DFT results

At the rSCAN level, Zr2S3Se (P3m1) (remark: doubtful: it includes the strain energy of another functional's geometry) shows an E_form of -1.74 eV atom⁻¹.
At the PBEsol level, Ga2AsBi (P-4m2) shows an E_form of -0.08 eV atom⁻¹.